First-principles data

| formula | space group | method | result |
|---|---|---|---|
| YCuO3 | Pnma | r2SCAN | shear modulus of elasticity 66.5 GPa; modulus of elasticity 172 GPa; Poisson ratio 0.29; density 5.92 g/cm³; B 129 GPa; universal elastic anisotropy (A_U) 0.73 |
| Ni2Cu3Zn4 | C2/m, no. 12 | r2SCAN | minimum Cu–Zn interatomic distance 2.47 angstrom; minimum Ni–Zn interatomic distance 2.51 angstrom |
| La3Ir3Ga2 | Cmcm | r2SCAN | ħω_p 2.76 eV; rms electron group velocity at E_F 3.76 ×10⁵ m/s; resistivity–mean free path product (ρλ) 26.3 ×10⁻¹⁶ Ω m²; minimum plasma frequency 1.66 eV; largest principal plasma frequency 3.59 eV; best-axis ρλ 15.9 ×10⁻¹⁶ Ω m² |
| AlP2O6F | C2/c, no. 15 | HSE06 | calculated minimum direct band gap 8.01 eV; calculated fundamental gap including spin–orbit effects 7.76 eV |
| SrGeMoO5 | C2/c, no. 15 | r2SCAN+U | convex hull distance ΔE_hull 0.0 meV/atom; density 5.19 g/cm³ |
| Pr3Ru2Ge2 | Pbcm, no. 57 | r2SCAN | resistivity–mean free path product along the worst axis 84.5 ×10⁻¹⁶ Ω m² |
| SrPdAu2Ge | Imm2 | r2SCAN | electric field gradient (EFG) V_zz at strontium nuclei 0.82 ×10²¹ V/m²; asymmetry parameter of the electric field gradient at Sr 0.42; absolute value of the nuclear quadrupole coupling constant of strontium 6.01 MHz; highest pure quadrupole resonance frequency of strontium 0.988 MHz; electric field gradient (EFG) V_zz at palladium nuclei -6.02 ×10²¹ V/m²; asymmetry parameter of the electric field gradient at Pd 0.33 |
| CaHfBi2 | R3m, no. 160 | r2SCAN+rVV10 | DOS at E_F with SOC 0.28 per eV per atom |
| La6CS5 | C2/m, no. 12 | r2SCAN | reflectance (λ = 450 nm) 16 %; reflectance (λ = 550 nm) 14 %; reflectance (λ = 633 nm) 18 %; reflectance (λ = 650 nm) 19 % |
| Sc3Hf2Sb3 | P63/mcm, no. 193 | r2SCAN | shear modulus of elasticity 50.5 GPa; modulus of elasticity 129 GPa; Poisson ratio 0.28; density 7.93 g/cm³; B 96.1 GPa; universal elastic anisotropy (A_U) 0.34 |
| NaPbMnBr5 | C2/c, no. 15 | r2SCAN+U+rVV10 | number of 6s electrons per lead atom in filled states 2.0; mean energy of the filled lead 6s states measured from the valence band edge -6.45 eV; number of 6p electrons per lead atom in filled states 1.4; number of 3d electrons per manganese atom in filled states 5.2; mean energy of the filled manganese 3d states measured from the valence band edge -3.28 eV; number of 4p electrons per bromine atom in filled states 5.5 |
| Pr4NS3Cl3 | P63mc, no. 186 | r2SCAN | energy separation between the two highest valence bands 0.00 eV |
| C2H8CdN4O8Re2S2 | P-1, no. 2 | r2SCAN+rVV10 | effective mass of holes at 4° to the c-axis 2.3 m0; effective mass of holes in a direction inclined at 4° to [1−10] 19 m0 |
| LiTlSrO3 | P21/m, no. 11 | r2SCAN | electron effective mass 0.37 m0 |
| K2ZrAs2 | Ibam, no. 72 | r2SCAN+rVV10 shifted to the HSE06 gap | calculated energy difference ΔE (absorption onset minus band gap) 0.24 eV; photon energy at which the direct absorption coefficient reaches 10 μm⁻¹ 1.61 eV; optical absorption coefficient for vertical transitions at a wavelength of 589 nm 17 per μm; ideal solar cell efficiency for a 0.5 μm thick absorber with direct absorption only 27.7 % |
| NbIr4Al5 | P4/mmm, no. 123 | r2SCAN | avg. Bader charge (Nb) 0.01 e; avg. Bader charge (Ir) -2.42 e; avg. Bader charge (Al) 1.93 e |
| LaCuSnS3 | Pnma | r2SCAN shifted to the HSE06 gap | index of refraction along a at a wavelength of 589 nm 3.50; refractive index n along [010] at λ = 589 nm 3.93; index of refraction for c-polarized light (589 nm) 3.27 |
| Ho3Rh3Ga8 | Immm, no. 71 | r2SCAN | electronic density of states at the Fermi level N(E_F) 0.51 per eV per atom |
| K3Bi2CrSe6 | C2/m | r2SCAN+rVV10 | energy offset ΔE to the next same-spin valence band 0.01 eV |
| BaSrNH | R3m, no. 160 | HSE06 | calculated E_g 2.58 eV |
| yellow-phase CsPbI3 | - | HSE06 | calculated E_g 3.20 eV |
| Y3ScRh4 | P4/mmm, no. 123 | r2SCAN | wavelength at the reflectance minimum 450 nm; reflectance at the dip 30 % |
| CsBe2AcF8 | R-3 | r2SCAN | minimum Be–F interatomic distance 1.48 angstrom; minimum Ac–F interatomic distance 2.45 angstrom; minimum Cs–F interatomic distance 3.09 angstrom |
| Li4Cr3Ti5O16 | Cm, no. 8 | r2SCAN+U | avg. Bader charge (Li) 0.89 e; avg. Bader charge (Cr) 1.85 e; avg. Bader charge (Ti) 2.32 e; avg. Bader charge (O) -1.29 e |